Calculations on MgO₃V (Cmcm, #63) (-3% uniaxial strain along [001]) with HISS yield a theoretical band gap of 5.58 eV.
Calculations on Lu3HfPd4 (Cm) with DFT (r2SCAN) yield a volume of 20.1 Å³ per atom.
Calculations on BaCaGe₆Ir₂ (Amm2, #38) (at 3 GPa) with MACE-MPA-0 (machine-learned potential) yield a lowest optical phonon at the zone centre (negative if imaginary) of 77.24 cm⁻¹.
With SevenNet-l3i5+D3(BJ) (machine-learned potential), we obtain for BiFS (P3m1, #156) a lowest optical phonon at the zone centre (negative if imaginary) of 116.0 cm⁻¹.
With MACE-MPA-0 (machine-learned potential), we obtain for LiLu2AuO2Te2 (P-4m2) a lowest optical phonon at the zone centre (negative if imaginary) of 18.80 cm⁻¹.
Calculations on Ir₂O₈TaV (Immm, #71) (+1% biaxial strain in the (001) plane, other dimensions held) with DFT (r2SCAN) yield a mean distance to the nearest neighbour of 1.985 Å, a shortest distance from Ir to its first shell of neighbours of 2.000 Å and a longest distance from Ir to its first shell of neighbours of 2.024 Å.
Calculations on gallium(II) telluride (GaTe) (R-3m, #166) (+1.5% uniaxial strain along [11-20]) with DFT (LDA) yield a density of states within about 0.2 eV of the Fermi level of 0.034 states/eV per atom, an energy relative to the unstrained cell of 1.377 meV/atom and a uniaxial stress, positive in tension of 0.964 GPa.
With DFT (r2SCAN), we obtain for Cd₂Hg₂Se₅Zn (Cm, #8) (+0.75% biaxial strain in the (001) plane) a volume of 27.9 Å³ per atom.